Simulation summary

Calculations on TiAl (titanium aluminide) (P-6m2) with PET-OMAD-S (machine-learned potential) (remark: without LO-TO splitting) yield a highest phonon wavenumber at q = 0 (without LO–TO splitting) of 304 cm-1.